First-principles data

When ScPt5Si [P4/mmm] is calculated with MACE-MPA-0 (machine-learned potential), the formation energy is -0.94 eV/atom.

We ran rev-vdW-DF2 on HfTaZn [Ima2] and found that its density of states within about 0.2 eV of the Fermi level is 0.786 states/eV per atom.